Relaxed structures from a DFT study of interstitial H in amorphous In-Ga-Sn oxide (In:Ga:Sn = 1:1:1)

They can include metastable forms and reference structures, such as a clean host or a free molecule. Learned potentials proposed many of the starting structures, and made any amorphous part.

A periodic cell (Ga19HIn19O95Sn19, charge -1), relaxed in r2SCAN:
153
Lattice="12.4554 0 0 0 12.4554 0 0 0 12.4554" pbc="T T T"
O 0.152 6.883 0.01
In 10.253 6.729 0.118
O 6.291 0.389 0.152
O 5.157 4.656 0.231
Sn 0.335 8.941 0.443
O 7.184 6.358 0.639
O 2.534 3.792 0.715
O 4.194 11.172 0.767
O 9.291 0.897 1.013
O 12.431 1.246 1.023
Sn 1.38 5.484 0.972
O 0.266 10.903 0.958
In 7.997 11.53 1.063
In 4.66 6.404 1.434
O 11.15 8.442 1.477
In 11.086 12.037 1.585
In 2.378 10.91 1.813
In 4.896 0.365 1.913
O 1.731 8.929 1.856
O 2.945 1.24 1.985
O 7.132 8.465 2.023
In 8.682 2.623 2.05
O 9.605 6.386 2.142
Ga 2.858 3.023 2.329
O 2.709 6.128 2.288
O 4.255 8.365 2.309
O 9.572 10.84 2.34
O 12.31 5.633 2.353
O 7.621 4.262 2.625
Sn 7.634 6.41 2.635
O 6.58 11.432 2.621
Ga 0.887 1.121 2.654
Sn 5.662 9.607 2.828
O 6.045 1.745 2.892
O 1.102 2.922 3.112
O 10.547 3.158 3.094
Sn 11.162 7.339 3.099
O 5.703 5.923 3.158
O 4.117 11.083 3.308
O 1.469 11.966 3.367
O 11.625 0.568 3.487
In 2.529 7.952 3.497
O 3.809 3.683 3.724
O 8.758 1.318 3.781
Sn 12.107 4.235 3.764
In 6.007 3.698 3.898
O 9.655 8.365 4.117
Ga 9.604 10.266 4.082
O 0.41 7.822 4.216
In 6.953 0.424 4.371
Sn 10.438 1.794 4.714
O 10.943 5.957 4.662
O 7.72 6.389 4.665
O 5.924 8.888 4.665
O 1.182 5.154 4.868
O 8.201 11.153 4.879
O 3.601 6.905 5.074
O 2.736 9.503 5.084
O 11.142 10.389 5.118
Ga 3.691 11.162 5.085
In 0.294 11.746 5.085
Sn 3.193 4.948 5.157
O 6.569 2.253 5.433
O 11.629 3.334 5.492
In 5.812 6.916 5.612
O 5.23 4.765 5.67
Sn 9.28 7.061 5.687
Sn 0.11 6.637 5.848
O 5.439 11.753 5.764
In 6.921 10.068 6.013
O 2.361 12.059 5.963
O 11.434 0.684 6.059
O 9.433 2.465 6.515
O 10.968 7.874 6.573
O 7.853 8.199 6.649
Ga 2.916 8.433 6.551
O 9.213 5.335 6.792
Ga 7.651 2.268 6.889
O 1.704 7.11 6.958
O 4.7 8.448 7.041
Ga 11.077 9.924 6.98
O 2.964 4.381 7.055
O 0.119 11.182 7.214
Sn 10.729 3.882 7.275
O 7.43 0.487 7.443
O 11.929 5.514 7.443
O 9.303 10.3 7.482
In 4.947 3.784 7.656
O 6.309 6.194 7.733
Ga 5.597 12.442 7.685
Ga 11.972 0.847 7.792
O 4.753 1.651 7.92
Sn 2.069 11.576 7.912
O 7.021 3.553 8.021
O 2.296 9.484 8.134
O 6.6 10.319 8.081
O 4.114 11.332 8.141
O 1.357 1.011 8.185
O 11.902 2.651 8.366
Sn 8 5.303 8.453
In 2.419 5.845 8.551
Sn 8.116 8.87 8.596
O 11.595 9.139 8.645
In 11.166 7.051 8.732
Sn 4.784 9.434 8.773
In 8.64 11.964 8.82
O 9.061 7.113 8.917
O 9.559 4.09 9.049
O 10.776 0.047 9.06
Ga 1.251 2.634 9.277
O 4.331 5.048 9.35
H 11.248 11.699 9.329
Ga 5.521 6.53 9.43
O 3.82 7.54 9.438
O 0.82 7.173 9.532
O 1.178 4.524 9.597
O 6.451 8.23 9.69
Sn 0.852 9.231 9.691
Ga 4.42 1.497 9.763
O 3.042 2.754 9.815
O 1.216 11.235 9.8
O 5.976 0.066 9.866
O 8.733 10.205 9.991
O 6.964 5.495 10.254
O 8.423 0.965 10.4
O 11.116 5.841 10.522
O 4.34 9.833 10.64
O 5.514 2.688 10.72
Ga 10.216 4.179 10.764
Ga 0.538 5.781 10.837
O 3.643 0.244 10.897
O 0.833 1.644 10.851
Ga 6.85 1.558 11.246
O 11.733 9.26 11.186
In 3.737 4.106 11.266
Ga 3.4 7.904 11.253
Ga 9.974 9.824 11.288
O 10.713 2.506 11.442
O 1.895 8.954 11.454
Sn 5.211 11.424 11.47
Sn 1.731 12.334 11.539
Ga 9.744 0.941 11.627
O 2.503 6.038 11.642
O 9.089 8.316 11.886
O 10.076 11.539 12.026
Sn 7.1 4.65 12.093
O 9.186 4.954 12.05
O 4.948 7.502 12.106
Ga 12.444 2.54 12.198
O 0.108 4.351 12.243
In 6.964 8.284 12.196
O 6.841 10.342 12.204
O 7.691 2.801 12.45

A periodic cell (Ga19HIn19O95Sn19, charge -1), relaxed in HSE06:
153
Lattice="12.4554 0 0 0 12.4554 0 0 0 12.4554" pbc="T T T"
O 7.659 2.867 0.026
O 0.152 6.865 0.023
O 5.144 4.758 0.138
In 10.28 6.721 0.109
O 6.276 0.434 0.222
Sn 0.365 8.903 0.454
O 7.203 6.349 0.656
O 2.534 3.735 0.776
O 4.173 11.173 0.767
O 9.254 0.889 0.99
O 12.403 1.227 1.024
Sn 1.381 5.425 0.956
O 0.26 10.852 1
In 7.96 11.583 1.123
In 4.644 6.421 1.426
O 11.183 8.419 1.492
In 11.085 12.003 1.555
O 1.778 8.931 1.841
In 2.343 10.926 1.821
In 4.853 0.336 1.964
O 2.916 1.192 2.025
In 8.708 2.637 2.038
O 9.604 6.378 2.127
O 7.131 8.451 2.086
O 2.698 6.146 2.239
O 9.556 10.844 2.325
Ga 2.83 2.969 2.381
O 12.322 5.599 2.356
O 4.275 8.341 2.368
Sn 7.639 6.342 2.648
Ga 0.832 1.096 2.665
O 7.653 4.225 2.73
O 6.551 11.412 2.658
O 5.976 1.715 2.943
Sn 5.656 9.589 2.877
O 10.56 3.14 3.077
O 5.707 5.876 3.118
Sn 11.168 7.306 3.091
O 1.078 2.874 3.159
O 4.093 11.059 3.311
O 1.433 11.954 3.389
O 11.575 0.537 3.466
In 2.521 7.93 3.492
O 3.788 3.665 3.748
O 8.742 1.335 3.767
Sn 12.107 4.22 3.764
In 5.987 3.666 3.919
O 9.689 8.358 4.111
Ga 9.624 10.256 4.067
O 0.413 7.789 4.204
In 6.955 0.431 4.373
Sn 10.425 1.789 4.695
O 10.942 5.953 4.652
O 7.71 6.438 4.662
O 5.93 8.898 4.706
O 1.175 5.137 4.87
O 8.222 11.162 4.863
O 3.607 6.872 5.05
O 2.739 9.468 5.086
O 11.14 10.384 5.132
Ga 3.669 11.13 5.084
In 0.272 11.741 5.096
Sn 3.183 4.934 5.162
O 6.563 2.23 5.451
O 11.589 3.338 5.473
In 5.792 6.905 5.596
O 5.223 4.755 5.667
Sn 9.293 7.067 5.678
O 5.431 11.748 5.739
Sn 0.109 6.624 5.836
O 11.446 0.704 6.028
In 6.977 10.071 6.006
O 2.348 12.016 5.979
O 9.421 2.464 6.498
O 10.985 7.865 6.562
O 7.914 8.229 6.649
Ga 2.895 8.438 6.579
O 9.211 5.343 6.772
Ga 7.648 2.277 6.9
O 1.719 7.071 6.939
O 2.959 4.353 7.038
O 4.683 8.444 7.037
Ga 11.079 9.916 6.997
O 0.088 11.205 7.232
Sn 10.72 3.871 7.262
O 11.906 5.507 7.414
O 7.399 0.505 7.471
O 9.321 10.316 7.51
Ga 5.553 0.016 7.582
In 4.937 3.792 7.65
O 6.329 6.219 7.688
Ga 11.954 0.828 7.776
O 4.752 1.661 7.933
Sn 2.053 11.557 7.922
O 7.012 3.584 8
O 6.646 10.364 8.049
O 2.244 9.483 8.109
O 4.123 11.327 8.128
O 1.342 0.988 8.188
O 11.883 2.629 8.332
Sn 8.004 5.325 8.423
In 2.387 5.804 8.538
Sn 8.169 8.879 8.59
O 11.609 9.107 8.65
In 11.188 7.023 8.729
Sn 4.884 9.463 8.726
O 9.085 7.115 8.905
In 8.58 11.97 8.853
O 10.722 0.059 9.029
O 9.559 4.115 9.026
Ga 1.248 2.61 9.267
O 4.303 5.098 9.292
H 11.174 11.709 9.308
Ga 5.515 6.567 9.366
O 1.118 4.487 9.525
O 0.838 7.151 9.521
O 3.889 7.632 9.479
O 6.468 8.271 9.589
Sn 0.859 9.201 9.696
Ga 4.44 1.508 9.781
O 3.046 2.76 9.812
O 1.251 11.202 9.806
O 5.988 0.1 9.948
O 8.759 10.204 10.001
O 6.945 5.529 10.202
O 8.404 0.969 10.434
O 11.149 5.829 10.518
O 4.409 9.93 10.593
O 5.52 2.716 10.73
Ga 10.226 4.186 10.743
O 0.834 1.632 10.847
Ga 0.575 5.741 10.835
O 3.645 0.266 10.915
Ga 3.619 8.285 11.226
O 11.768 9.246 11.2
Ga 6.844 1.587 11.291
In 3.696 4.119 11.258
Ga 10.013 9.839 11.296
O 10.697 2.505 11.429
O 1.925 8.938 11.446
Sn 5.231 11.493 11.52
Sn 1.739 12.328 11.536
Ga 9.756 0.928 11.614
O 2.4 5.839 11.621
O 9.124 8.339 11.922
Sn 7.082 4.696 12.029
O 9.166 4.992 11.983
O 10.175 11.566 11.99
Ga 12.427 2.512 12.19
O 4.994 7.64 12.184
O 6.861 10.387 12.243
O 0.078 4.313 12.259
In 7.038 8.332 12.356
